DFT results

We ran RPBE on r2SCAN geometries on dissolved W in ScAl (Pm-3m) (rich limits set by the pure elements or spontaneous vacancies, ignoring other compounds) (remark: the same calculation in r2SCAN missed its lab check; this route is in doubt) and found that its Q (V_Sc mechanism, equilibrium, Sc-rich, from the most stable site) is 4.66 eV, its activation energy for Al-vacancy-mediated diffusion at equilibrium under Sc-rich conditions, referenced to the most stable site is 3.13 eV, its activation energy for Sc-vacancy-mediated diffusion at equilibrium under Al-rich conditions, referenced to the most stable site is 2.06 eV and its Q (V_Al mechanism, equilibrium, Al-rich, from the most stable site) is 4.00 eV.